Calculated properties

| formula | symmetry | theory | bulk modulus B [GPa] |
|---|---|---|---|
| orthorhombic B4 Si2 Zr3 | Cmmm | PBE | 189 |